DFT results

* Ca7Cu16MgS16 [P-3m1], (01-11) surface: r2SCAN meta-GGA surface energy 0.38 J/m²